formula & system & functional & remark & stable charge with the Fermi level at the VBM of 4H-SiC [e] & stable charge with the Fermi level at the CBM of 4H-SiC [e] \\
\hline
C on Si's site with added H near the interface of SiO2 on the polar faces of 4H-SiC & 3.2 Å into the 4H-SiC from interface 1, the Si face, (0001), of 4H-SiC against SiO2 & r2SCAN & one site in one model; shallow levels aren't counted; the passivant doesn't stay bonded at the defect & 1 & -1 \\